WC predicts that a neutral Ge-on-Ta antisite defect in monoclinic VTa$_4$Ge$_3$ (C2/c, no. 15) (pure-element reservoirs, 32-atom supercell) (remark: doubtful: it includes the strain energy of another functional's geometry) has an E$_{form}$ of 1.76 eV.
EAM (force field) predicts that the (110) face of tetragonal AuPt$_5$ (P4/mmm, no. 123) (5.9 Å thin film) has a surface energy γ of 1.39 J/m^2.
r2SCAN gives Sn substituting for Ti in perovskite lanthanum titanium trioxide (Pnma, no. 62) (1 out of 8) (remark: doubtful: the cells may be in different spin or electronic states, so their differences needn't come from the stated change) a N(E) within ~0.4 eV of E$_F$ of 0.509 states/eV per atom.
vdW-DF-cx gives Ta2WMoS8 (P-6m2) a N(E) within ~0.4 eV of E$_F$ of 0.345 states/eV per atom.
LDA predicts that Cl substituting for S (4-fold site) in SnS (Amm2) (1 in 12) has a N(E) within ~0.4 eV of E$_F$ of 0.164 states/eV per atom.
PBEsol gives a neutral Ag vacancy in Ag2Zn7 (P-31m) (27-atom cell, Zn-rich) an E$_{form}$ of 0.64 eV.
HSE06 gives a neutral Cu-on-Ir antisite in IrCoCuSi (F-43m) (32-atom cell) a N(E) within ~0.4 eV of E$_F$ of 0.282 states/eV per atom.
PBEsol predicts that the (110) face of orthorhombic Zn$_2$MnN$_3$ (Cmc2$_1$, no. 36) (9.4 Å thin film) (remark: not the ground state) has a nearest-neighbor distance averaged over all atoms of 1.799 Å, a height difference between the highest and lowest nuclei in the film of 7.906 Å and a shortest interatomic distance of 1.661 Å.
HSE06 gives tetragonal HgRb$_2$C$_4$N$_4$ (I4$_1$/amd, no. 141) a lattice constant a of 13.32 Å.
r2SCAN+rVV10 gives Mg substituting for Ge in Cr3Ge (Pm-3n) (1 in 8) a substitutional energy of 2.73 eV.
r2SCAN+rVV10 gives an isolated sheet of monoclinic V$_3$WSe$_8$ (Cm, no. 8) (layer count 2) a N(E) within ~0.2 eV of E$_F$ of 0.157 states/eV per atom and a largest on-site spin moment of 1.159 μ_B.
BEEF-vdW gives In substituting for Zn in tetragonal BiZn$_2$Y$_5$ (I4/mcm, no. 140) (1 out of 8) a N(E) within ~0.4 eV of E$_F$ of 1.002 states/eV per atom.